Simulation summary

Mg substituting for Ru at the Σ3 (111)[1-10] symmetric tilt grain boundary in CsCl-type RuAl, one solute atom per 0.62 nm² | PBEsol (remark: not checked against measurements) | minimum segregation energy over all sites, relative to a substitutional site in bulk RuAl (negative if bound): -0.18 eV
RuAl(110)/O-terminated α-quartz SiO2(0001) coincidence interface with Ta substituted on Al sites, area per solute 1.26 nm², supercell with 10:6 surface cells, rotation angle 0°, in-plane strains in SiO2 of 1.1% and -1% | RPBE (remark: not checked against measurements; an idealized interface, with no sites tried inside the SiO2; the partner has distorted; the host has moments that may be an artifact; the interface was relaxed in a higher electronic state) | minimum segregation energy over all sites, relative to a substitutional site in bulk RuAl (negative if bound): 0.44 eV